{"compound": "Li2InAlSe2S2", "space_group": "C2, No. 5", "method": "r²SCAN+D3(BJ)", "energy of formation [eV/atom]": -1.26}
{"compound": "Ba2AuO4", "space_group": "I4/mmm, No. 139", "method": "r²SCAN+D4", "energy of formation [eV/atom]": -1.91}
{"compound": "Sr2Ca4TeSeS4", "space_group": "C2, No. 5", "method": "rev-vdW-DF2", "remark": "doubtful: it includes the strain energy of another functional's geometry", "energy of formation [eV/atom]": -2.19}
{"compound": "Ag2MnSnSe4", "space_group": "I-42m, No. 121", "method": "HSE", "energy of formation [eV/atom]": -0.51}
{"compound": "Sn3ZrSe8", "space_group": "P-3m1", "method": "r²SCAN", "remark": "doubtful: it includes the strain energy of another functional's geometry", "energy of formation [eV/atom]": -0.71}
{"compound": "ZrTi2S5Se", "space_group": "P3m1", "method": "HSE06+D3(BJ)", "energy of formation [eV/atom]": -1.61}
{"compound": "Ca3Al", "space_group": "Pm-3m, No. 221", "method": "HSE", "remark": "doubtful: it includes the strain energy of another functional's geometry", "energy of formation [eV/atom]": -0.02}
{"compound": "MgY2Te4", "space_group": "R-3m, No. 166", "method": "r²SCAN+D3(BJ)", "energy of formation [eV/atom]": -1.45}
{"compound": "BaSrZnMoO6", "space_group": "F-43m, No. 216", "method": "DFT-LDA", "energy of formation [eV/atom]": -2.85}
{"compound": "Mo3Rh2Pt", "space_group": "P-6m2, No. 187", "method": "DFT-LDA", "energy of formation [eV/atom]": -0.15}
{"compound": "In5Ga2P5As2", "space_group": "R3m, No. 160", "method": "PET-MAD-S 1.6 (machine-learned potential)", "energy of formation [eV/atom]": -0.38}
{"compound": "Cs2RbK3At6", "space_group": "Cm, No. 8", "method": "N12", "energy of formation [eV/atom]": -1.42}